Simulation summary

a (0 0 1)-oriented monoclinic strontium selenite surface [P2₁/m] (t_film = 6.2 Å) was studied in PBEsol+D3(BJ) (remark: doubtful: it includes the strain energy of another functional's geometry), where its surface energy equals 0.51 J/m2.

Within DFT-r2SCAN, the (100) surface of Pd7Cu5 [C2/m] (3.6 Å film) is found to have a surface energy of 1.82 J/m2.

a (1 1 0)-oriented tetragonal MgIn₂Ga surface [I4̄m2] (t_film = 4.4 Å) was studied in optB88-vdW (remark: doubtful: it includes the strain energy of another functional's geometry), where its surface energy equals 0.59 J/m2.

Within DFT-r2SCAN, the (110) surface of YAg2Al2 [P4/nmm] (8.5 Å film) is found to have a surface energy of 1.31 J/m2.

a (1 1 0)-oriented tetragonal Sc₅PtNi₄ surface [P4/mmm] (t_film = 8.9 Å) was studied in DFT-HSE06 (remark: doubtful: it includes the strain energy of another functional's geometry), where its surface energy equals 1.33 J/m2.

Within DFT-HSE06, a (0 1 0)-oriented monoclinic Pb₄SnSe₂Te₃ surface [Cm] (t_film = 4.4 Å) is found to have a surface energy of 0.16 J/m2.

Within DFT-r2SCAN, a (1 1 0)-oriented monoclinic Ti₄TaAl₅ surface [P2/m] (t_film = 5.2 Å) is found to have a surface energy of 2.23 J/m2.

Within PET-MAD-S 1.6 (machine-learned potential), a (0 0 1)-oriented tetragonal Ti₃Nb₂ surface [I4/mmm] (t_film = 7.3 Å) is found to have a surface energy of 1.79 J/m2.

a (0 0 1)-oriented orthorhombic MgScNi surface [Cmcm] (t_film = 9.4 Å) was studied in DFT-PBEsol, where its surface energy equals 1.40 J/m2.

Within DFT-r2SCAN, a (1 0 0)-oriented tetragonal ZrMo₄ surface [I4/m] (t_film = 7.2 Å) is found to have a surface energy of 2.63 J/m2.

Within DFT-PBEsol, a (0001)-oriented rhombohedral Pt₃Te₈ surface [R3̄] (t_film = 7.2 Å) is found to have a surface energy of 0.48 J/m2.

Within r²SCAN+rVV10, a (101̄0)-oriented rhombohedral magnesium cyanamide surface [R3̄m] (t_film = 4.7 Å) is found to have a surface energy of 1.73 J/m2.

a (1 0 0)-oriented tetragonal Mg₂LaPt₂ surface [I4/mmm] (t_film = 10.2 Å) was studied in DFT-r2SCAN, where its surface energy equals 1.12 J/m2.

Within PET-OMat-S (machine-learned potential), the (100) surface of CaAu2In2 [I4/mmm] (6.5 Å film) is found to have a surface energy of 0.55 J/m2.

a (1 1 0)-oriented tetragonal Pd₄AuZn₅ surface [P4/mmm] (t_film = 4.1 Å) was studied in DFT-PBEsol, where its surface energy equals 1.47 J/m2.

a (0 0 1)-oriented orthorhombic NbRu₆Al₅ surface [Immm] (t_film = 6.4 Å) was studied in r²SCAN+SOC (remark: doubtful: it includes the strain energy of another functional's geometry), where its surface energy equals 2.43 J/m2.

a (112̄0)-oriented rhombohedral Mg₂Cd₃SeTe₄ surface [R3m] (t_film = 9.0 Å) was studied in DFT (LDA) (remark: doubtful: it includes the strain energy of another functional's geometry), where its surface energy equals 0.40 J/m2.

a (0 0 1)-oriented monoclinic TiBi₄ surface [C2/c] (t_film = 4.5 Å) was studied in r²SCAN+SOC (remark: doubtful: it includes the strain energy of another functional's geometry), where its surface energy equals 0.43 J/m2.

a (1 0 0)-oriented tetragonal Co₂AgCu surface [I4/mmm] (t_film = 3.6 Å) was studied in optB86b-vdW+SOC (remark: doubtful: it includes the strain energy of another functional's geometry), where its surface energy equals 1.68 J/m2.

Within SCAN+rVV10, the (010) surface of YAsS [Pnma] (9.4 Å film) (remark: doubtful: it includes the strain energy of another functional's geometry) is found to have a surface energy of 1.48 J/m2.

a (0 0 1)-oriented cubic SrNiSi surface [P2₁3] (t_film = 9.4 Å) was studied in SevenNet-0 (machine-learned potential), where its surface energy equals 0.86 J/m2.

a (112̄0)-oriented rhombohedral SrCaNF surface [R3m] (t_film = 10.8 Å) was studied in PET-MAD-S 1.6 (machine-learned potential), where its surface energy equals 1.12 J/m2.

Within PET-OMAD-S (machine-learned potential), a (1 0 0)-oriented tetragonal LaHf₂Ir₂ surface [I4/mmm] (t_film = 6.7 Å) is found to have a surface energy of 1.64 J/m2.

Within PET-OMAD-S (machine-learned potential), a (1 0 0)-oriented orthorhombic TaWMo₂ surface [Immm] (t_film = 11.1 Å) is found to have a surface energy of 3.73 J/m2.

Within HSE12, the (110) surface of Nb3Ir4Zn [P4/mmm] (6.1 Å film) (remark: doubtful: it includes the strain energy of another functional's geometry) is found to have a surface energy of 2.80 J/m2.

Within DFT-PBEsol, the (11-20) surface of Sc3GeS2 [P-3m1] (7.4 Å film) is found to have a surface energy of 1.32 J/m2.

Within DFT-HSE06, the (100) surface of MgGa2GeO6 [C2/c] (8.3 Å film) is found to have a surface energy of 0.17 J/m2.

a (0 1 0)-oriented monoclinic Sr₂AuCu surface [P2₁/m] (t_film = 8.9 Å) was studied in r²SCAN+SOC (remark: doubtful: it includes the strain energy of another functional's geometry), where its surface energy equals 0.65 J/m2.

Within DFT-PBEsol, a (1 0 0)-oriented orthorhombic Zr₃CP surface [Cmcm] (t_film = 3.4 Å) is found to have a surface energy of 2.25 J/m2.

a (112̄0)-oriented rhombohedral InSnBr₃ surface [R3c] (t_film = 15.9 Å) was studied in HISS (remark: doubtful: it includes the strain energy of another functional's geometry), where its surface energy equals 0.06 J/m2.

Within DFT-PBEsol, a (0 1 0)-oriented triclinic LiC₂HO₂ surface [P1̄] (t_film = 4.7 Å) is found to have a surface energy of 0.29 J/m2.

a (1 1 1)-oriented cubic Cs₂GeBr₆ surface [Fm3̄m] (t_film = 12.3 Å) was studied in HISS+SOC (remark: doubtful: it includes the strain energy of another functional's geometry), where its surface energy equals 0.06 J/m2.